Calculated properties

At the PET-OMat-S (machine-learned potential) level, monoclinic Sc3As2S [No. 15] shows a ΔH_f of -1.56 eV/atom. At the HSE06 level, monoclinic SnCa2Ba4GeTe8 [No. 12] shows a ΔH_f of -1.46 eV/atom.